First-principles data

crystal	symmetry	system	functional	result
Ti₂CdCaO₆	R3, no. 146	-	r2SCAN	mean atomic volume 11.3 Å³/atom
Au₃Cs	R-3m, no. 166	oxygen at an interstitial site (Oᵢ)	r2SCAN	binding energy Eb of one inserted O atom 1.13 eV; ΔV_rel(O_i) 14.5 Å^3; ΔM_tot of the cell on adding one O atom 0.00 Bohr magnetons